amorphous InGaZnO4 of low density (5.24 g/cm³), H atom (neighbours Zn at 1.64 Å (which has 3 O); nearest O at 2.53 and 2.71 Å) with the most spin in its sphere at an O vacancy holding two H (charge +1; as two H on metals; the missing O was bonded to 2 Ga and 2 Zn; nearest metals Ga at 1.8 Å, Zn at 2.1 Å, Ga at 2.7 Å, Zn at 3.0 Å and Zn at 3.6 Å)
functional: LAK on r2SCAN geometries
remark: a learned potential made the glass; the structure isn't a minimum in HSE06; this form is never the stable one in HSE06
isotropic ¹H hyperfine coupling: 788 MHz
principal ¹H hyperfine value (smallest in size): 786 MHz
principal ¹H hyperfine value (middle in size): 788 MHz
principal ¹H hyperfine value (largest in size): 791 MHz